First-principles data

compound & symmetry & system & functional & remark & result \\
\hline
rutile TiO2 & - & Co substituting for Ti, charge -1, spin 2, about D2h symmetry, nucleus: Ti with 6 O at 1.90 to 1.99 Å, 2.93 Å from the atom with the most spin, mean of 2 alike & r2SCAN on HSE06 geometries & hardly checked against measurements for such a metal; the ground state is unsure; in a test radical the isotropic part was over 25% off the all-electron value & ⁴⁷Ti isotropic hyperfine coupling constant 0.56 MHz; A_dip(⁴⁷Ti) (A∥ = A_iso + 2A_dip) -0.15 MHz \\
MgO & Fm-3m & B on Mg's site next to Ti on Mg's site, charge 0, spin 3/2, about C1 symmetry, nucleus: Ti with 6 O at 2.08 to 2.26 Å, part of the defect and with the most spin & hybrid DFT (HSE06) & transition-metal guests' couplings missed their lab check; a state with opposed spins is lower; the ground state is unsure; much of the isotropic part may be the PAW potential's error; the orbital term is left out, and may be large & ⁴⁷Ti isotropic hyperfine coupling constant 26.5 MHz \\
ordered Hf0.5Zr0.5O2 & Pc, monoclinic & pair made of Ti substituting for Hf and Al substituting for Zr, polar orthorhombic phase, Hf and Zr in alternate (001) planes, charge -2, spin 1/2, about C1 symmetry, nucleus: Ti with 6 O at 2.02 to 2.20 Å, part of the defect and with the most spin & DD-PBE0 on HSE06 geometries & transition-metal guests' couplings missed their lab check; much of the isotropic part may be the PAW potential's error; the orbital term is left out, and may be large & ⁴⁷Ti isotropic hyperfine coupling constant 41.2 MHz \\
tetragonal SrTiO3 & I4/mcm & Re on Ti's site, charge +1, spin 1, about C1 symmetry, nucleus: Ti with 6 O at 1.90 to 2.00 Å, 3.91 Å from the atom with the most spin & PBEsol on HSE06 geometries & hardly checked against measurements for such a metal; some of the distortion may be the host's own & ⁴⁷Ti isotropic hyperfine coupling constant 2.16 MHz; A_dip(⁴⁷Ti) (A∥ = A_iso + 2A_dip) -0.32 MHz \\
polar orthorhombic HfO2 & Pca21, orthorhombic & pair made of Ti substituting for Hf and Al substituting for Hf, charge 0, spin 1/2, about C1 symmetry, nucleus: Ti with 7 O at 1.84 to 2.70 Å, part of the defect, 2.7 Å from the atom with the most spin & r2SCAN on HSE06 geometries & transition-metal guests' couplings missed their lab check; a lower, rearranged state exists; the electron may be partly the host's own; in a test radical the isotropic part was over 25% off the all-electron value & ⁴⁷Ti isotropic hyperfine coupling constant 1.53 MHz; A_dip(⁴⁷Ti) (A∥ = A_iso + 2A_dip) -0.06 MHz \\